Crystal, Symmetry, Case, Method, Remark, Incompressibility [GPa], experiment
Ga3PAs2, P3m1, -, PET-OMAD-S (machine-learned potential), -, 68, -
CGeSi14, P-42m, -, PET-MAD-S 1.6 (machine-learned potential), -, 96, -
CuNbO₃, R-3c, -, DFT-PBE, -, 206, -
fcc Fe, Fm-3m, -, AM05, not the ground state; doubtful, 322, "bulk modulus = 127 GPa (fcc, zero-pressure value from linear pressure fit, synchrotron X-ray diffraction)"
Ti4Ta3VC8, C2/m, -, PET-OMAD-S (machine-learned potential), -, 266, -
PtSn, Pm-3m, at the lattice parameters of CoSn, DFT-PBEsol, -, 387, -
TiSnS4, I-4, -, DFT-PBEsol, -, 18, -
ordered In₀.₂₅Ga₀.₇₅Se₀.₅S₀.₅, P3m1, -, PET-OMAD-S+D3(BJ) (machine-learned potential), -, 39, -
HfRuTiN3, Imm2, -, SevenNet-0 (machine-learned potential), -, 232, -
HfGeSi4N8, R3m, -, PET-MAD-S 1.6 (machine-learned potential), -, 256, -
Sn₅Si₇, P3m1, -, SevenNet-l3i5 (machine-learned potential), -, 58, -
Fe₂MnPt₃Ni₂, Pmmm, -, MACE-MPA-0 (machine-learned potential), -, 184, -